First-principles data

formula  symmetry  system  method  remark  result
wurtzite silicon carbide  -  [11-20]–[1-100] shear strain: +2.25%  GFN1-xTB (tight binding)  -  ΔE vs. the undeformed cell 2.454 meV/atom; shear stress 3.089 GPa
HgMg3Te3Se  R3m  -  r2SCAN  -  average high-frequency dielectric constant 6.145; orientationally averaged refractive index in the long-wavelength limit 2.479
MoAu5  Cmmm  -  LDA  not the ground state  total magnetic moment per atom 0.14 μB/atom
NaInZrSe3  P21/m  on the lattice of AgInZrSe3  PBEsol  without LO-TO splitting  highest-frequency Γ mode without LO–TO splitting 303 cm-1
NbZrMo4  F-43m  -  HSE06  -  DOS within ~0.2 eV of EF 0.450 states/eV per atom
YCsO2  P63/mmc  -  HSE06  -  calculated VBM–CBM gap 2.44 eV
TaSi3Ge4  R3m  -  PET-OMAD-S (machine-learned potential)  -  volume per atom 21.8 A^3/atom
CdZn7Se2Te6  Pmm2  biaxially strained by -0.8% in the (010) plane  HSE06  -  calculated VBM–CBM gap 1.91 eV